Computed values

Compound & Symmetry & System & Method & Remark & Result \\
\hline
aqueous [Au(C3H2O4)(OH)]²⁻ & - & linear, singlet, ligand bound by 1 carboxyl O; ligand, in any protonation state: malonate & B3LYP-D4/C-PCM with no outer waters & - & highest harmonic vibrational frequency 3783 1/cm \\
IrAl-on-IrAl(110) atomic layer deposition (thermal, Al/Ir-terminated substrate, Ir(C5H7O2)3 → Al(CH$_{3}$)$_{2}$Cl → H$_{2}$) & - & doses: 10 Pa for 2 s then 100 Pa for 10 s then 100 Pa for 10 s, with 5 s purges, acac: acetylacetonate & a mean-field microkinetic model on optB88-vdW//rev-vdW-DF2 (worse than guessing on published processes) & this model missed its lab check; the model has no sink for the precursor's carbon, so any that stays limits growth; some by-products' volatility is assumed; saturation is unsure, as dense layers rebuild the surface; no growth of IrAl, with solid Al2O3 favoured; that may be false, as this functional puts deposition too far uphill & net per-cycle Al growth at 200 °C 0.068 atoms/nm² \\
ordered Hf$_{0.5}$Zr$_{0.5}$O$_{2}$ & #7 & Ag on the Hf site ($\mathrm{Ag_{Hf}}$), net spin 1 μB at charge -2 and 0 μB at charge -3 & r2SCAN & such values missed their lab check & emission linewidth at 0 K for electron capture by the -2 charge state 0.53 eV \\
wurtzite GaN & P63mc & O on N's site next to a vacancy of N, charge +1, spin 1/2, about Cs symmetry, nucleus: Ga with 3 N at 1.94 to 1.98 Å, 2.91 Å from the atom with the most spin & HSE06 & the isotropic part lacks core polarization & smallest-magnitude principal value of the ⁶⁹Ga hyperfine tensor 22.7 MHz; ⁶⁹Ga principal hyperfine coupling constant (second largest in magnitude) 29.0 MHz; largest-magnitude principal value of the ⁶⁹Ga hyperfine tensor 66.0 MHz \\
gaseous TiOCl2 & - & name: dichlorooxotitanium & binary-encounter-Bethe (BEB) theory on G0W0 levels//ωB97X-D3(BJ) & not checked against measurements & 100 eV total electron ionisation (EI) cross-section 11.2 Å²; 200 eV total electron ionisation (EI) cross-section 9.01 Å²; 500 eV total electron ionisation (EI) cross-section 5.37 Å²; 1000 eV total electron ionisation (EI) cross-section 3.27 Å² \\
Dy2O3 & Ia-3 & Sr on Dy's site, on the 8a site with 6 O neighbours at a mean 2.28 Å, in the growth that favours it most, with chemical potentials relative to the elements of -4.89 eV for Sr and -7.83 eV for Dy & r²SCAN with HSE06 band edges + a polaron self-interaction correction & the guest's 4f shell is frozen; not checked against measurements & formation energy E$_{f}$ of the defect with charge 0 for a Fermi level at the top of the valence band 1.67 eV \\
β-Si$_{3}$N$_{4}$ (10$\bar{1}$0), starting from the bare surface, with 3 O in place of 2 N at 6.0 per nm² & - & recoil ejection of Si from the surface, kick along the outward normal to the Si atom, which has 4 Si-O bonds to the surface and lies 2.42 Å below the highest atom, 1.32 nm² cell at 0 K & HSE06 on r²SCAN geometries & not checked against measurements & vertical dissociation energy for removing a neutral silicon atom at fixed geometry 20.72 eV \\
gas-phase dissociative ionization e⁻ + ZrCp(OH)2 → ZrCp(OH)⁺ + OH + 2 e⁻ & - & - & CCSD(T)//ωB97X-D3(BJ) & not checked against measurements & thermodynamic threshold energy at 0 K 11.37 eV \\